tetragonal Th2Al (101) (space group I4/mcm), slab thickness = 9.0 Å by r²SCAN+SOC → density of states within about 0.2 eV of the Fermi level 1.101 states/eV per atom
iridium (001), slab thickness = 21.1 Å by DFT-PBE → density of states within about 0.2 eV of the Fermi level 0.974 states/eV per atom
Al (space group Fm-3m), (001) surface, 18.1 Å film by DFT-PBEsol → density of states within about 0.2 eV of the Fermi level 0.398 states/eV per atom
Zr3MoC4 (space group C2/m), (010) surface, 8.1 Å film by r²SCAN+rVV10 → density of states within about 0.2 eV of the Fermi level 0.312 states/eV per atom
trigonal InAuPdSn (11-20) (space group P3m1), slab thickness = 4.2 Å by DFT-r2SCAN (remark: doubtful) → density of states within about 0.2 eV of the Fermi level 0.415 states/eV per atom
tetragonal VAl (110) (space group P4/mmm), slab thickness = 3.8 Å by DFT-PBE → density of states within about 0.2 eV of the Fermi level 0.773 states/eV per atom
tetragonal CsMn2P2 (101) (space group I4/mmm), slab thickness = 11.1 Å by DFT (LDA) → density of states within about 0.2 eV of the Fermi level 0.692 states/eV per atom, spin polarisation near the Fermi level -43.94 %, largest spin moment on one atom 2.816 μB
MnP-type iridium monosilicide (001) (space group Pnma), slab thickness = 12.6 Å by DFT-PBEsol → density of states within about 0.2 eV of the Fermi level 0.442 states/eV per atom
monoclinic Ni3Sn2Bi2 (110) (space group C2/m), slab thickness = 3.9 Å by DFT-PBEsol → density of states within about 0.2 eV of the Fermi level 0.688 states/eV per atom
Cu3Au-type TaIr3 (111), slab thickness = 9.1 Å by optB88-vdW → density of states within about 0.2 eV of the Fermi level 0.783 states/eV per atom
monoclinic MnFe6 (001) (space group C2/m), slab thickness = 11.3 Å by DFT-PBE (remark: doubtful) → density of states within about 0.2 eV of the Fermi level 1.252 states/eV per atom, spin polarisation near the Fermi level -7.69 %, largest spin moment on one atom 2.679 μB
cubic Mg3Tm (111) (space group Pm-3m), slab thickness = 5.4 Å by DFT-PBEsol → density of states within about 0.2 eV of the Fermi level 3.115 states/eV per atom, spin polarisation near the Fermi level -70.02 %, largest spin moment on one atom 1.214 μB
orthorhombic Hf4CN (space group Cmmm) by DFT-PBEsol → density of states within about 0.2 eV of the Fermi level 0.463 states/eV per atom
tetragonal LaCu2Ge2 (100) (space group I4/mmm), slab thickness = 8.4 Å by DFT-PBEsol → density of states within about 0.2 eV of the Fermi level 0.506 states/eV per atom
MnCo2Ni (space group Pmm2), (110) surface, 4.1 Å film by r²SCAN+rVV10 → density of states within about 0.2 eV of the Fermi level 0.740 states/eV per atom, spin polarisation near the Fermi level -60.54 %, largest spin moment on one atom 3.806 μB
barium monosilicide, thin (001)-oriented layer, ≈10 Å thick, Ba → La substitution at the outermost Ba sites by DFT-PBE (remark: doubtful) → density of states within about 0.2 eV of the Fermi level 0.279 states/eV per atom